DFT results

rev-vdW-DF2 gives an ordered monolayer of the carboxylic acid C12H25NO2 (R-COOH → RCOO* + ½ H2, R = 11-aminoundecyl) on bare Pt(111) substrate (remark: not checked against measurements; a small difference, which magnifies errors) a ΔE_rxn per additional molecule for a coverage change from 3.75 to 4.28 nm⁻² (exothermic if negative) of -1.1 eV and a ΔE_rxn per additional molecule for a coverage change from 4.28 to 5.00 nm⁻² (exothermic if negative) of -1.1 eV.

r2SCAN+rVV10 on rev-vdW-DF2 geometries gives an ordered monolayer of the phosphonic acid C6H2F5O3P (R-PO(OH)2 → RPO3H* + ½ H2, R = pentafluorophenyl) on bare Ir(111) (remark: not checked against measurements; a thicker slab probably binds a little more strongly; a small difference, which magnifies errors) a ΔE_rxn per additional molecule for a coverage change from 2.62 to 3.14 nm⁻² (exothermic if negative) of -2.7 eV and a ΔE_rxn per additional molecule for a coverage change from 3.14 to 3.93 nm⁻² (exothermic if negative) of -2.3 eV.

r2SCAN+rVV10 on rev-vdW-DF2 geometries gives an ordered monolayer of the phosphonic acid C12H11O3P (R-PO(OH)2 → RPO3H* + ½ H2, R = biphenyl-4-yl) on bare RuAl(110) (remark: not checked against measurements; r2SCAN+rVV10's magnetism here may be an artefact; a small difference, which magnifies errors) a ΔE_rxn per additional molecule for a coverage change from 3.19 to 3.99 nm⁻² (exothermic if negative) of -2.6 eV.